Crystal & Case & Method & Remark & Thermochemical threshold energy at 0 K [eV] \\
\hline
gas-phase dissociative ionization e⁻ + SiMe3(dmp) → SiMe2(dmp)⁺ + CH3 + 2 e⁻ & dmp: 3-dimethylaminopropyl & B2GP-PLYP-D3(BJ)//ωB97X-D3(BJ) & not checked against measurements & 7.38 \\